Computed values

Compound; System; Theory; Remark; Thermodynamic charge transition level ε(+1/-1) referenced to the In₀.₅Ga₀.₅As valence band maximum [eV]
interstitial H near the interface of Al2O3 on As-terminated In0.5Ga0.5As(001); 1.6 Å into the In0.5Ga0.5As from interface 2, the lower As-terminated (001) face of In0.5Ga0.5As against Al2O3, bonded to 1 As at charge +1, bonded to 1 As at charge -1; TASK; "one site in one model; not converged with the cell's size; the same calculation in HSE06 missed its lab check"; 0.52